Calculated properties

Within HSE06 hybrid DFT, a substitutional cobalt impurity at the silicon site in sinoite (disilicon dinitride oxide) (charge 0, spin 5/2, about C1 symmetry, nucleus: O with 1 Si at 1.60 Å and 1 Co at 1.78 Å, 1.78 Å from the atom with the most spin) is found to have a l = 1 component of the spin population in the atom's PAW sphere of 0.227 electrons.
N2H4* → 2 NH2* on CH2CHCH2-precovered Ru(0001) (2.9 CH2CHCH2/nm²) (lateral cell area: 1.02 nm²) was studied in rev-vdW-DF2 (remark: this method missed its lab check on clean surfaces' barriers; any barrier to entering the layer is left out), where its apparent activation energy relative to the gas-phase reactant equals -0.82 eV.